Hf2Zn2Ga intermetallic [Cmmm] by PBEsol -> bulk modulus 125 GPa